r²SCAN+rVV10 predicts that the band of the Ge-H stretch of GeH bonded to three Si (one mode per cell) at the reacting site after the step AsH3(g) → AsH2* + H* (at the two atoms of one dimer (bare Si and bare Ge)) on bare Si(001)-2×1 (2.4 nm² surface cell) (remark: the product may have lower forms) has a harmonic wavenumber of 2081 cm-1, an anharmonic wavenumber (Morse estimate) of 2002 cm-1 and a harmonic wavenumber with D in place of H of 1482 cm-1. DFT-r2SCAN gives the B(Si)–N(O) complex in α-quartz SiO2 (space group P3_221, trigonal) (charge +1, C1 symmetry, local vibrational mode: the 2nd highest of 3) (remark: its lab check passed, but had no case like this; may lie within the host's longitudinal optical band) a harmonic wavenumber of 1293 cm-1, a harmonic wavenumber (¹⁰B in place of ¹¹B at the defect's B) of 1313 cm-1 and a harmonic wavenumber (¹⁵N in place of ¹⁴N at the defect's N) of 1291 cm-1.